IrCoGe2 (space group P4/mmm)
functional: vdW-DF2
computed band gap: 0.00 eV

Ca$_{2}$H$_{3}$Br(10$\bar{1}$0) (space group #164), t$_{film}$ = 10.0 Å
functional: DFT-PBEsol
electron affinity: 1.36 eV

NaBi$_{2}$NbO$_{6}$(010) (space group #14), t$_{film}$ = 6.0 Å
functional: GAM
electron affinity: 2.84 eV

NiZnAl4 (space group I41/amd), (110) surface, 4.1 Å film
functional: BEEF-vdW
work function: 4.54 eV

Nb$_{2}$W$_{2}$S$_{7}$Te (space group #156), neutral O interstitial defect, 36-atom supercell
functional: HSE12s
density of states within about 0.4 eV of the Fermi level: 0.299 states/eV per atom

Ca$_{5}$SbP$_{2}$ (space group #69), substitutional Te impurity at the P site, substitution level 1/8
functional: SevenNet-l3i5 (machine-learned potential)
substitution energy: -0.14 eV

Rb$_{2}$CaZn$_{2}$Se$_{4}$ (space group #12)
functional: BEEF-vdW
computed band gap: 1.85 eV

V14WMo (space group Cmmm)
functional: r2SCAN+SOC
density of states within about 0.4 eV of the Fermi level: 1.393 states/eV per atom